Computed values

Crystal, Symmetry, Method, Mean Bader charge (Ti) [e], Mean Bader charge (Pd) [e], Mean Bader charge (Al) [e]
Ti₂Pd₃Al, Cmmm, r2SCAN, 1.31, -1.50, 1.89